r²SCAN+rVV10 gives chalcopyrite LiAlTe₂ (temperature: 300) a max. principal κL (300 K, BTE, r2SCAN) of 7.51 W m⁻¹ K⁻¹, a κL (avg., isotopically pure, 300 K, r2SCAN-BTE) of 6.51 W m⁻¹ K⁻¹, a 4-phonon to total scattering rate ratio for heat-carrying modes (phonon BTE, r2SCAN, 300 K) of 15.6 %, a phonon mean free path at which the normalized cumulative κL reaches 0.5 (BTE with r2SCAN, T = 300 K) of 77.5 nm, a r2SCAN-BTE κl ∥ a at 300 K of 5.61 W m⁻¹ K⁻¹ and a lattice contribution to the thermal conductivity along b at 300 K (Boltzmann transport, r2SCAN meta-GGA) of 5.61 W m⁻¹ K⁻¹. r²SCAN+rVV10 predicts that the (111) facet of orthorhombic CdIn₃SnP₅ (space group C222₁) (remark: may be polar) has a specific surface energy of 0.9 J/m2. r²SCAN+rVV10 predicts that Sr3GeO (space group Pnma) has an E_form of -1.6 eV per atom. rev-vdW-DF2 predicts that hexagonal Y₃Ga₈C₆ (space group P6/mmm) has an E_form of -0.3 eV per atom. r²SCAN+rVV10 predicts that Mo19S32 (space group R3m) has an E_form of -0.8 eV per atom. revTPSS predicts that monoclinic Ho₂Sc₃Se₂S₄ (space group C2/m) has an atomic volume of 21 Å³/atom. r²SCAN+rVV10 gives monoclinic ordered CdSb₀.₅As₁.₅ (space group C2) a mass per unit volume of 6.02 g cm⁻³, a signed distance to the hull of all other phases (positive above) of 12 meV/atom and a cohesive energy Ec of 2.54 eV per atom. r²SCAN+rVV10 gives orthorhombic TlAgMn₃Te₄ (space group Ima2) a maximum atomic magnetic moment μ_max of 4.28 μ_B, a saturation magnetization of 0.00 T and an energetic preference for ferromagnetism over the lowest-lying alternative ordering of -250 meV per magnetic atom. LDA gives the (001) surface of NaPt2Be2 (space group I4/mmm) a specific surface energy of 0.6 J/m2. r²SCAN+rVV10 predicts that tetragonal BaCuPH (space group P4/nmm) has a reflectance difference between polarizations at 1064 nm of 60 points. r²SCAN predicts that Ac3Os (space group Fddd) has a signed distance to the hull of all other phases (positive above) of -3 meV/atom and an electronic DOS g(EF) of 0.81 per eV per atom. r²SCAN+U gives monoclinic AlMoO₃ (space group P2₁/m) a r2SCAN+U BTE phonon MFP at 50% thermal conductivity accumulation at 300 K of 114.9 nm and a four-phonon contribution to the total scattering rate of heat-carrying phonons at 300 K (BTE, r2SCAN+U) of 3.8 %. r²SCAN gives orthorhombic TiTa₅W₅B₂ (space group Amm2) an E_form of -0.3 eV per atom. r²SCAN gives Mn5FeAs4 (space group P-4m2) a net magnetic moment μ of 0.0 Bohr magnetons per atom. HSE06+D3 gives tetragonal ZnInGaSnP₄ (space group I4̄) an atomic volume of 22 Å³/atom. Boltzmann equation in r²SCAN+rVV10, with Mg's mass set to 65.4 predicts that tetragonal MgCd₂As₂ (space group I4₁/acd) (temperature: 300, mass of: Mg, mass: 65.4) has a r2SCAN Boltzmann-transport lattice thermal conductivity κ_lat at 300 K, averaged over x, y and z, with the mass of one element artificially changed of 0.87 W m⁻¹ K⁻¹, a lattice thermal conductivity along the most conductive direction at 300 K (BTE, r2SCAN, atomic mass of one element changed) of 0.92 W m⁻¹ K⁻¹, a minimum over directions of the lattice thermal conductivity κl at 300 K from r2SCAN Boltzmann transport with mass substitution on one element of 0.75 W m⁻¹ K⁻¹, a lattice thermal conductivity anisotropy κ_max/κ_min at 300 K with one element's mass changed (BTE, r2SCAN) of 1.22, a mean phonon thermal conductivity of the isotopically pure crystal at 300 K from the Boltzmann transport equation in r2SCAN, with the mass of one element altered of 0.87 W m⁻¹ K⁻¹ and a mean relative phonon linewidth at 300 K (BTE, r2SCAN, one element's mass changed) of 3.93 %.